Simulation summary

1. amorphous ZrO2 on amorphous SiO2, O atom (bonded to 1 Si at 1.64 Å and 2 Zr at 2.08 to 2.75 Å; 3.5 Å from the defect's centre; 0.9 Å into the amorphous SiO2 from the interface) at interstitial H (charge +1; 2.0 Å into the amorphous SiO2 from the interface) in a stack: HSE06 ΔSCF (remark: atoms' shifts narrowly missed their lab check; one small model of the interface; includes this model's interface dipole) O 1s BE shift (reference: mean peak position inside the amorphous ZrO2, defect absent) 0.98 eV
2. β-ZrF4(-111) slab, ligand transfer F* + Ga(CH3)3 → CH3* + GaF(CH3)2, which hands CH3 to a top Zr atom (originally bonded to 6 F), 1.80 nm² cell: ωB97M-V//r²SCAN+rVV10 (remark: not checked against measurements) energy of the most strongly bound state found relative to the separated reactants -0.85 eV, reaction energy from the deepest bound state found to the separated products 1.97 eV
3. antipolar o-ZrO2 (211) film (Pbca, freestanding, 5 cation layers thick), indexed on a 10.1 × 5.3 × 5.1 Å cell, with 3 HF taken up on each face per 91 Å² cell: r²SCAN+rVV10 (remark: not checked against measurements) surface stress along the 7.32 Å cell edge (tensile positive) 2.89 N/m, transverse surface stress (90° to the 7.32 Å cell axis, tensile > 0) 2.69 N/m, abs. shear surface stress (along the 7.32 Å cell axis) 0.55 N/m
4. cadmium-doped c-BN (F-43m) (Cd on 3.12% of B sites, 2.7×10²¹ Cd atoms per cm³), periodic array of neutral dopants, at the undoped r2SCAN lattice, no spin-orbit coupling: TASK on r²SCAN geometries (remark: not checked against measurements; the valence band edge is ill-defined) doping-induced energy shift of the lowest VBM sublevel, majority spin -0.555 eV, spectral weight w of the lowest-lying sublevel of the majority-spin valence-band edge 53 %, majority-spin VB edge shift (doped − undoped), second-lowest split level 0.571 eV, spectral weight of the second-lowest-energy component of the split valence band maximum in the majority-spin channel 40 %